Calculated properties

* α-aluminum(III) oxide, gallium–vacancy complex (Ga_Al–v_O), charge 0, atom: O with 3 Al at 1.83 to 1.93 Å and 1 Ga at 2.17 Å, 2.2 Å from the defect: r²SCAN QTAIM atomic charge of O in the ground state -1.62 e, Δq_Bader(O) relative to the pristine bulk 0.06 e
* monoclinic zirconium(IV) oxide (P21/c), zinc on the zirconium site (Zn_Zr), charge -2, atom: O with 2 Zr at 1.99 to 2.01 Å and 1 Zn at 2.20 Å, 2.2 Å from the defect: r²SCAN QTAIM atomic charge of O in the ground state -1.28 e, Δq_Bader(O) relative to the pristine bulk 0.02 e
* monoclinic HfO2(-111) fluorinated to 18.3 F atoms/nm², O atom (bonded to H and C, and to Hf of the surface; donating an H bond to F) of intact adsorbed iPrOH, adsorbed at an areal density of 0.76/nm²: r2SCAN on r2SCAN+rVV10 geometries (remark: the surface is metastable, as it has a lower form; a bond of the surface opens) atoms-in-molecules (AIM) charge on O in the ground state -1.25 e, net Bader charge of the core-ionized oxygen atom, core-hole charge included -0.77 e, number of electrons gained by the adsorbate on core-hole formation from Bader analysis, which overestimates the charge transfer 0.18
* hafnon (hafnium(IV) silicate), nitrogen–nitrogen complex (N_O–N_O), charge state 0: r²SCAN atoms-in-molecules (AIM) charge of one oxygen atom 2.9 Å from the defect's center -1.48 e, atoms-in-molecules (AIM) charge of one oxygen atom 3.2 Å from the defect's center -1.48 e, average Bader charge of 2 O atoms 3.3 Å from the defect center -1.48 e, atoms-in-molecules (AIM) charge of one oxygen atom 3.4 Å from the defect's center -1.50 e, atoms-in-molecules (AIM) charge of one oxygen atom 3.5 Å from the defect's center -1.48 e, atoms-in-molecules (AIM) charge of one oxygen atom 5.5 Å from the defect's center -1.47 e
* amorphous HfO2 between TiN(001) electrodes with 5.2 more O per nm², O atom (bonded to 3 Hf at 2.03 to 2.16 Å; 2.2 Å from the defect's centre; 4.1 Å into the amorphous HfO2 from the electrode's outer plane) at an O vacancy (4.2 Å into the amorphous HfO2 from the electrode's outer plane) in a stack: r²SCAN (remark: one small model of the interface; the stack has a lower, rebuilt form; includes a wider rearrangement of the stack) oxygen net charge from Bader partitioning of the ground-state density -1.35 e, change in the atom's electron count on creating its core hole, for bands within about 1 eV of the Fermi level 0.00
* bare β-Ga2O3(010), O atom (in C5HF6O2; bonded to C; accepting an H bond from O) of reacted hexafluoroacetylacetone (enol) (split into C5HF6O2 (on Ga and O) and H (on O)), coverage 0.73 per nm²: r2SCAN on r2SCAN+rVV10 geometries (remark: the surface is metastable, as it has a lower form; other products may be lower) atoms-in-molecules (AIM) charge on O in the ground state -1.16 e, net Bader charge of the core-ionized oxygen atom, core-hole charge included -0.69 e, number of electrons gained by the adsorbate on core-hole formation from Bader analysis, which overestimates the charge transfer 0.30
* α-cristobalite SiO2(101) with 4.9 single silanols per nm², surface O atom (bonded to H and Si, and to Hf of the adsorbate; donating an H bond to O; level with the adsorbate-free surface's top heavy atom) beside the adsorbed product of the step Ge-O-H* + HfCl4 → Ge-O-HfCl3* + HCl (earlier: GeCl4 binds at O-H and loses Cl as HCl, then H2O replaces the grafted group's Cl with OH, releasing HCl (three times)), coverage 0.61 per nm²: r2SCAN on r2SCAN+rVV10 geometries (remark: the product may have lower forms) atoms-in-molecules (AIM) charge on O in the ground state -1.48 e, net Bader charge of the core-ionized oxygen atom, core-hole charge included -1.06 e
* Mo(110)-(2×1)-O (θ = 1/2, 3-fold hollow sites), O atom (bonded to C, and to 2 Mo of the surface; O-C 1.29 Å, O-surface Mo 2.20 to 2.21 Å) of intact adsorbed Mo(CO)6, adsorbed at an areal density of 0.89/nm²: r2SCAN on r2SCAN+rVV10 geometries (remark: at best metastable, as a reacted form is lower) atoms-in-molecules (AIM) charge on O in the ground state -1.17 e, net Bader charge of the core-ionized oxygen atom, core-hole charge included -0.78 e, number of electrons gained by the adsorbate on core-hole formation from Bader analysis, which overestimates the charge transfer 0.86
* Ru (P63/mmc), cleavage through a sheet of interstitial O in the (0001) plane, 3.95 O per nm² or 1 per 4 primitive cells of the plane, neutral cell, cut between atomic planes 2.13 Å apart, with O in the crystal before cleaving: r²SCAN QTAIM atomic charge q(O) -0.98 e, shortest oxygen-ruthenium distance 1.898 angstrom, out-of-plane expansion at the sheet 0.30 angstrom
* CoSi2(111) (bare, Si-Co-Si termination), O atom (bonded to 3 Si of the surface) of reacted O3 (split into 2 × O (on Si) and O (on Co and Si)), adsorbed at an areal density of 0.91/nm²: r2SCAN on r2SCAN+rVV10 geometries (remark: other products may be lower) atoms-in-molecules (AIM) charge on O in the ground state -1.72 e, net Bader charge of the core-ionized oxygen atom, core-hole charge included -1.07 e, number of electrons gained by the adsorbate on core-hole formation from Bader analysis, which overestimates the charge transfer 0.37
* 4H-SiC (P63mc), N on C's site next to O on C's site, 4H polytype, charge +1, on the C site with 4 Si at 1.89 Å, atom: O with 3 Si at 1.79 to 1.83 Å, part of the defect: r²SCAN QTAIM atomic charge of O in the ground state -1.71 e
* C-type yttrium sesquioxide, germanium on the yttrium site (Ge_Y), charge -1, on the Y site with 6 O at 2.28 Å, atom: O with 3 Y at 2.15 to 2.26 Å, 2.9 Å from the defect: r²SCAN QTAIM atomic charge of O in the ground state -1.42 e, Δq_Bader(O) relative to the pristine bulk 0.05 e
* rocksalt magnesium monoxide, magnesium–oxygen divacancy (v_Mg–v_O), charge state 0: r²SCAN average Bader charge of 4 O atoms 2.5 Å from the defect center -1.64 e, average Bader charge of 4 Mg atoms 2.5 Å from the defect center 1.65 e, average Bader charge of 2 Mg atoms 3.1 Å from the defect center 1.67 e, atoms-in-molecules (AIM) charge of one oxygen atom 3.3 Å from the defect's center -1.64 e, atoms-in-molecules (AIM) charge of one magnesium atom 3.3 Å from the defect's center 1.65 e, average Bader charge of 4 Mg atoms 3.7 Å from the defect center 1.67 e
* TiSi2 (titanium disilicide) (Cmcm), diffusion of interstitial oxygen, highest TS for 2D diffusion in the (010) plane, O coordination: 3 Si + 1 Ti: r²SCAN QTAIM atomic charge q(O) -1.74 e, QTAIM atomic basin volume of O 10.1 Å3
* cubic diindium trioxide, fluorine–hydrogen complex (F_i–H_i), charge 0, atom: O with 1 H at 0.98 Å, 3 In at 2.13 to 2.25 Å, 1 F at 2.51 Å and 2 O at 2.64 to 2.65 Å, 1.0 Å from the defect: r²SCAN QTAIM atomic charge of O in the ground state -1.31 e, Δq_Bader(O) relative to the pristine bulk -0.02 e
* monoclinic HfO2(001) between Ti3AlC(001) electrodes, O atom (bonded to 1 Al at 1.87 Å and 2 Hf at 2.02 to 2.21 Å; 1.7 Å into the monoclinic HfO2(001) from the electrode's outer plane) in a stack: r²SCAN (remark: one small model of the interface; the stack's own moments are left out) oxygen net charge from Bader partitioning of the ground-state density -1.54 e, change in the atom's electron count on creating its core hole, for bands within about 1 eV of the Fermi level 0.00
* Ru2Al3 (I4/mmm), O migration by the interstitial mechanism, at the highest saddle for diffusion in three dimensions, O next to 3 Al and 2 Ru: r²SCAN QTAIM atomic charge q(O) -1.54 e, QTAIM atomic basin volume of O 9.6 Å3
* bare Rh(111), O atom (bonded to O, and to Rh of the surface) of intact adsorbed O2, coverage 1.01 per nm²: r2SCAN on r2SCAN+rVV10 geometries atoms-in-molecules (AIM) charge on O in the ground state -0.36 e, net Bader charge of the core-ionized oxygen atom, core-hole charge included -0.29 e, number of electrons gained by the adsorbate on core-hole formation from Bader analysis, which overestimates the charge transfer 0.85
* O-terminated TiN(111) (1 ML of O on the sites of the next N layer, with H on one third of the O atoms), O atom (in OH; bonded to H, and to Ti of the surface; one of 2 alike) of reacted H2O2 (split into 2 × OH (on Ti)), adsorbed at an areal density of 1.08/nm²: r2SCAN on r2SCAN+rVV10 geometries (remark: an idealized termination; other products may be lower) atoms-in-molecules (AIM) charge on O in the ground state -1.24 e, net Bader charge of the core-ionized oxygen atom, core-hole charge included -0.81 e, number of electrons gained by the adsorbate on core-hole formation from Bader analysis, which overestimates the charge transfer 0.54, initial-state O 1s CLS range over like atoms (max − min) 0.28 eV
* InGaZnO4 (P2/m), Al on Ga's site next to Mg on Zn's site, Ga and Zn ordered in rows, charge 0: r²SCAN atoms-in-molecules (AIM) charge of one oxygen atom 3.3 Å from the defect's center -1.43 e, atoms-in-molecules (AIM) charge of one gallium atom 3.5 Å from the defect's center 1.92 e, atoms-in-molecules (AIM) charge of one oxygen atom 3.5 Å from the defect's center -1.37 e, atoms-in-molecules (AIM) charge of one zinc atom 3.6 Å from the defect's center 1.33 e, average Bader charge of 2 Zn atoms 4.3 Å from the defect center 1.33 e
* structurally distorted (100)-oriented cubic TaN with a bare surface, O atom (bonded to C, and to Ta of the surface) of intact adsorbed acetic acid, adsorbed at an areal density of 0.65/nm²: r2SCAN on r2SCAN+rVV10 geometries (remark: the thin slab distorts; the surface is metastable, as it has a lower form; at best metastable, as a reacted form is lower) atoms-in-molecules (AIM) charge on O in the ground state -1.22 e, net Bader charge of the core-ionized oxygen atom, core-hole charge included -0.73 e, number of electrons gained by the adsorbate on core-hole formation from Bader analysis, which overestimates the charge transfer 0.52
* rutile SnO2 (P42/mnm), C on O's site, charge +4: r²SCAN (remark: metastable, as the same atoms form a lower defect; a lower, rearranged state exists) atoms-in-molecules (AIM) charge of one oxygen atom 1.6 Å from the defect's center -1.21 e, atoms-in-molecules (AIM) charge of one oxygen atom 2.0 Å from the defect's center -1.20 e, atoms-in-molecules (AIM) charge of one tin atom 2.0 Å from the defect's center 2.37 e, atoms-in-molecules (AIM) charge of one oxygen atom 2.1 Å from the defect's center -1.21 e, atoms-in-molecules (AIM) charge of one tin atom 2.5 Å from the defect's center 2.50 e, average Bader charge of 3 O atoms 2.8 Å from the defect center -1.26 e
* HfZrO4 (hafnium zirconate) (Pc), oxygen–oxygen complex (O_i–O_i), polar orthorhombic, layer-by-layer Hf/Zr ordering on (001), defect charge 0, O site (nearest neighbors: 2 Zr at 2.04–2.16 Å, 1 Hf at 2.13 Å): r²SCAN average Bader charge of 2 O atoms 1.4 Å from the defect center -0.71 e, atoms-in-molecules (AIM) charge of one zirconium atom 1.6 Å from the defect's center 2.65 e, atoms-in-molecules (AIM) charge of one oxygen atom 1.7 Å from the defect's center -0.69 e, O QTAIM charge (single atom, 2.1 Å from the defect centre, lower-valued of 2 site types there) -1.29 e, Bader charge of one O atom 2.1 Å from the defect center (higher value of the 2 types at that distance) -0.68 e, atoms-in-molecules (AIM) charge of one zirconium atom 2.7 Å from the defect's center 2.66 e
* β-Si3N4(0001) with 6.0 Si-H and 6.0 NH per nm², O atom (in OH; bonded to H, and to Si of the surface; donating an H bond to N) of reacted atomic O (turned into OH (with H from the slab, on Si)), adsorbed at an areal density of 0.67/nm²: r2SCAN on r2SCAN+rVV10 geometries (remark: other products may be lower) atoms-in-molecules (AIM) charge on O in the ground state -1.48 e, net Bader charge of the core-ionized oxygen atom, core-hole charge included -0.88 e, number of electrons gained by the adsorbate on core-hole formation from Bader analysis, which overestimates the charge transfer 0.24